DFT results

Within r2SCAN, an In atom (bonded to 5 O and 1 H; to 5 O without the defect; 2.07 Å from the defect) at an O vacancy holding one H (charge +1; as H on metal; the missing O was bonded to 3 In and 1 Ga; nearest metals Ga at 1.9 Å, In at 2.2 Å, In at 2.4 Å, In at 2.6 Å and Zn at 3.3 Å) in amorphous InGaZnO4 of low density (5.53 g/cm³) (remark: not checked against measurements; a learned potential made the glass; includes a lasting rearrangement of the glass; without the cell's charged background, about 0.2 eV higher per unit of positive charge; with the core hole its sign may differ) is found to have an initial-state In 1s core-level binding energy shift relative to the In average in the defect-free film of -0.11 eV and an initial-state indium 1s core-electron binding energy minus that of the same atom without the defect of 0.14 eV.